- oxygen vacancy (V_O) in the vicinity of the β-Ga2O3(-201)/amorphous Al2O3 interface, d = 5.4 Å from interface 2 into a-Al2O3, local coordination 3 × Al: HSE06 hybrid DFT (remark: one site in one model; a metastable level; not converged with the cell's size; this method missed its lab check) thermodynamic transition level ε(+1/0) relative to the β-Ga2O3 VBM 3.81 eV, transition level below conduction band of β-Ga2O3 (+1/0) 0.39 eV, (+1/0) charge transition level above the VBM of amorphous Al2O3 3.09 eV, separation between the amorphous Al2O3 conduction-band edge and the +1/0 trap level, EC − Et 2.35 eV